First-principles data

SrAl3 (space group P63/mmc); r²SCAN; electrons per atom (filled shells, Al 3p) 2.4; band centre from the Fermi level (filled shells, Al 3p) -3.11 eV
Au6Sn2Bi (space group C2/c); r²SCAN; electrons per atom (filled shells, Au 5d) 9.7; band centre from the Fermi level (filled shells, Au 5d) -4.53 eV; electrons per atom (filled shells, Sn 5s) 1.7; band centre from the Fermi level (filled shells, Sn 5s) -7.31 eV; electrons per atom (filled shells, Sn 5p) 2.7; band centre from the Fermi level (filled shells, Sn 5p) -3.62 eV